Computed values

Zr2PbC (P63/mmc)
functional: r2SCAN+rVV10
density: 9.02 g cm⁻³
ΔE vs. competing phases: -35 meV/atom
cohesive energy (E_coh): 6.51 eV per atom
density of states at the Fermi level: 0.41 per eV per atom
experimental value: density = 9.2 g/cm³ (M2AX (211 MAX phase), theoretical density from lattice parameters)

monoclinic YCuS2 (P21/c, no. 14)
functional: r2SCAN+rVV10
density: 4.90 g cm⁻³
ΔE vs. competing phases: -22 meV/atom
cohesive energy (E_coh): 5.28 eV per atom

orthorhombic Li2UF5 (Cmmm, no. 65)
functional: r2SCAN+U
density: 6.83 g cm⁻³
ΔE vs. competing phases: 55 meV/atom

TcAl3B8 (Fmmm)
functional: r2SCAN
density: 4.37 g cm⁻³
ΔE vs. competing phases: 77 meV/atom
density of states at the Fermi level: 0.06 per eV per atom

titanite-type CaAlTaO5
functional: r2SCAN
density: 5.41 g cm⁻³
ΔE vs. competing phases: 6 meV/atom
cohesive energy (E_coh): 6.80 eV per atom

orthorhombic SrMgH4 (Cmc21, no. 36)
functional: r2SCAN
density: 2.59 g cm⁻³
ΔE vs. competing phases: -6 meV/atom
cohesive energy (E_coh): 2.63 eV per atom

rhombohedral LiCuF2 (R-3m, no. 166)
functional: r2SCAN+rVV10
density: 4.44 g cm⁻³
ΔE vs. competing phases: 58 meV/atom
cohesive energy (E_coh): 4.12 eV per atom

trigonal YHI2 (P3m1, no. 156)
functional: r2SCAN+D4
density: 5.25 g cm⁻³
ΔE vs. competing phases: 269 meV/atom

tetragonal RbAuH4 (I4/mcm, no. 140)
functional: PBEsol
density: 4.82 g cm⁻³

triclinic ZnFe7O8 (P-1, no. 2)
functional: r2SCAN+U
density: 5.93 g cm⁻³
ΔE vs. competing phases: 31 meV/atom

MgAg5Zn4 (P21)
functional: r2SCAN
density: 8.56 g cm⁻³
ΔE vs. competing phases: -10 meV/atom
cohesive energy (E_coh): 2.29 eV per atom
density of states at the Fermi level: 0.17 per eV per atom

LiGeBS4 (I-4)
functional: r2SCAN+rVV10
density: 2.86 g cm⁻³
ΔE vs. competing phases: -7 meV/atom
cohesive energy (E_coh): 4.18 eV per atom

cubic NbRe (Pm-3m, no. 221)
functional: r2SCAN
density: 14.27 g cm⁻³
cohesive energy (E_coh): 7.34 eV per atom
density of states at the Fermi level: 0.22 per eV per atom
experimental value: Nb0.5Re0.5 (alloy, σ, P42/mnm): density = 14.4 g/cm³

orthorhombic In2IBr (Pmmn, no. 59)
functional: r2SCAN
density: 5.15 g cm⁻³
ΔE vs. competing phases: 6 meV/atom
cohesive energy (E_coh): 2.49 eV per atom

Li5Bi6 (Immm)
functional: r2SCAN
density: 7.68 g cm⁻³
ΔE vs. competing phases: 42 meV/atom
cohesive energy (E_coh): 2.30 eV per atom
density of states at the Fermi level: 0.38 per eV per atom

tetragonal RbPd4AuP2 (I4/mmm, no. 139)
functional: r2SCAN
density: 6.08 g cm⁻³
cohesive energy (E_coh): 3.68 eV per atom
density of states at the Fermi level: 0.401 per eV per atom

monoclinic Mg2ZnAsP (P2/m, no. 10)
functional: r2SCAN
density: 3.81 g cm⁻³
ΔE vs. competing phases: 26 meV/atom
cohesive energy (E_coh): 2.84 eV per atom

Sr3SiI2 (C2/m), no spin
functional: r2SCAN+rVV10
density: 3.99 g cm⁻³
cohesive energy (E_coh): 3.52 eV per atom

tetragonal SrPt2Si2 (I4/mmm, no. 139)
functional: r2SCAN
density: 9.55 g cm⁻³
ΔE vs. competing phases: 90 meV/atom
cohesive energy (E_coh): 5.41 eV per atom
density of states at the Fermi level: 0.47 per eV per atom

tetragonal sodium lanthanum oxide (NaLaO2) (P4/nmm, no. 129)
functional: r2SCAN
density: 4.00 g cm⁻³
ΔE vs. competing phases: 115 meV/atom
cohesive energy (E_coh): 5.45 eV per atom

cubic rubidium hexafluorosilicate (Rb2SiF6) (Fm-3m, no. 225)
functional: r2SCAN+rVV10
density: 3.64 g cm⁻³
ΔE vs. competing phases: -83 meV/atom
cohesive energy (E_coh): 4.77 eV per atom
experimental value: density = 3.332 g/cm³ (293 K)

CaTiO3 (R-3)
functional: PBEsol
density: 3.78 g cm⁻³
experimental value: CaTiO3 (orthorhombic, Pnma): density = 4.1 g/cm³

Li2AuP (P63/mmc)
functional: r2SCAN
density: 6.57 g cm⁻³
ΔE vs. competing phases: 16 meV/atom
cohesive energy (E_coh): 3.14 eV per atom
density of states at the Fermi level: 0.07 per eV per atom

tetragonal NbSiP (P4/nmm, no. 129)
functional: r2SCAN
density: 5.54 g cm⁻³
ΔE vs. competing phases: 17 meV/atom
cohesive energy (E_coh): 5.55 eV per atom
density of states at the Fermi level: 0.23 per eV per atom